DFT results

r2SCAN+rVV10 predicts that NaCuZrTe3 [Pnma] has an elastic shear modulus of 15.0 GPa, a modulus of elasticity of 39.1 GPa, a transverse contraction ratio of 0.30, a mass per unit volume of 5.76 g/cm³, a bulk modulus of elasticity of 30.1 GPa and a universal anisotropy index (5G_V/GR + KV/KR − 6) of 1.9.
r2SCAN meta-GGA gives Ca2Cr2N3 [C2/m] an elastic shear modulus of 66.5 GPa, a modulus of elasticity of 167 GPa, a transverse contraction ratio of 0.26, a mass per unit volume of 4.05 g/cm³, a bulk modulus of elasticity of 115 GPa and a universal anisotropy index (5G_V/GR + KV/KR − 6) of 0.20.
r2SCAN+rVV10 gives C18H48Si4Sn [R3] an elastic shear modulus of 4.5 GPa, a modulus of elasticity of 11.8 GPa, a transverse contraction ratio of 0.29, a mass per unit volume of 1.26 g/cm³, a bulk modulus of elasticity of 9.4 GPa and a universal anisotropy index (5G_V/GR + KV/KR − 6) of 1.3.
r2SCAN meta-GGA predicts that InNbS2 [P-6m2] has an elastic shear modulus of 32.9 GPa, a modulus of elasticity of 82.7 GPa, a transverse contraction ratio of 0.26, a mass per unit volume of 5.41 g/cm³, a bulk modulus of elasticity of 55.6 GPa and a universal anisotropy index (5G_V/GR + KV/KR − 6) of 2.1.
r2SCAN+rVV10 gives ordered Hg0.5Zn0.5Te [P-4m2] an elastic shear modulus of 17.9 GPa, a modulus of elasticity of 47.6 GPa, a transverse contraction ratio of 0.33, a mass per unit volume of 6.93 g/cm³, a bulk modulus of elasticity of 47.6 GPa and a universal anisotropy index (5G_V/GR + KV/KR − 6) of 0.84.
r2SCAN meta-GGA predicts that ScNiSi2 [Cmcm] has an elastic shear modulus of 65.4 GPa, a modulus of elasticity of 170 GPa, a transverse contraction ratio of 0.30, a mass per unit volume of 4.51 g/cm³, a bulk modulus of elasticity of 139 GPa and a universal anisotropy index (5G_V/GR + KV/KR − 6) of 0.35.
r2SCAN meta-GGA predicts that Hf3Co4Zn [R-3m] has an elastic shear modulus of 79.2 GPa, a modulus of elasticity of 204 GPa, a transverse contraction ratio of 0.29, a mass per unit volume of 11.9 g/cm³, a bulk modulus of elasticity of 159 GPa and a universal anisotropy index (5G_V/GR + KV/KR − 6) of 0.05.
r2SCAN meta-GGA predicts that Ba9Sn3N2 [P-3m1] has an elastic shear modulus of 18.3 GPa, a modulus of elasticity of 44.3 GPa, a transverse contraction ratio of 0.21, a mass per unit volume of 5.26 g/cm³, a bulk modulus of elasticity of 25.3 GPa and a universal anisotropy index (5G_V/GR + KV/KR − 6) of 0.07.
r2SCAN meta-GGA gives SrLaPdPt [Amm2] an elastic shear modulus of 23.2 GPa, a modulus of elasticity of 61.3 GPa, a transverse contraction ratio of 0.32, a mass per unit volume of 8.40 g/cm³, a bulk modulus of elasticity of 56.0 GPa and a universal anisotropy index (5G_V/GR + KV/KR − 6) of 0.43.
r2SCAN meta-GGA predicts that Nb9Mo7 [Pm-3m] has an elastic shear modulus of 69.6 GPa, a modulus of elasticity of 189 GPa, a transverse contraction ratio of 0.36, a mass per unit volume of 9.30 g/cm³, a bulk modulus of elasticity of 218 GPa and a universal anisotropy index (5G_V/GR + KV/KR − 6) of 0.86.
r2SCAN meta-GGA predicts that Sc2SiTe [R-3m] has an elastic shear modulus of 44.1 GPa, a modulus of elasticity of 110 GPa, a transverse contraction ratio of 0.24, a mass per unit volume of 4.40 g/cm³, a bulk modulus of elasticity of 71.6 GPa and a universal anisotropy index (5G_V/GR + KV/KR − 6) of 0.56.
r2SCAN meta-GGA predicts that skutterudite CeOs4P12 has an elastic shear modulus of 131 GPa, a modulus of elasticity of 319 GPa, a transverse contraction ratio of 0.22, a mass per unit volume of 7.98 g/cm³, a bulk modulus of elasticity of 188 GPa and a universal anisotropy index (5G_V/GR + KV/KR − 6) of 0.00. In the lab, it shows a bulk modulus of 150 GPa (filled skutterudite, LaFe4P12 type, x-ray diffraction).
r2SCAN meta-GGA gives CaRhAlSi2 [I-4m2] an elastic shear modulus of 65.8 GPa, a modulus of elasticity of 166 GPa, a transverse contraction ratio of 0.26, a mass per unit volume of 4.43 g/cm³, a bulk modulus of elasticity of 113 GPa and a universal anisotropy index (5G_V/GR + KV/KR − 6) of 0.15.
r2SCAN+rVV10 gives CdS2O3·2H2O [P21/c] an elastic shear modulus of 13.7 GPa, a modulus of elasticity of 36.2 GPa, a transverse contraction ratio of 0.32, a mass per unit volume of 3.18 g/cm³, a bulk modulus of elasticity of 33.6 GPa and a universal anisotropy index (5G_V/GR + KV/KR − 6) of 1.2.
r2SCAN+rVV10 gives BaAg2BiP [P4/nmm] an elastic shear modulus of 26.0 GPa, a modulus of elasticity of 68.6 GPa, a transverse contraction ratio of 0.32, a mass per unit volume of 7.94 g/cm³, a bulk modulus of elasticity of 63.0 GPa and a universal anisotropy index (5G_V/GR + KV/KR − 6) of 0.19.
r2SCAN meta-GGA gives ScFeCo2C [P4/mmm] an elastic shear modulus of 91.9 GPa, a modulus of elasticity of 233 GPa, a transverse contraction ratio of 0.27, a mass per unit volume of 6.80 g/cm³, a bulk modulus of elasticity of 166 GPa and a universal anisotropy index (5G_V/GR + KV/KR − 6) of 0.49.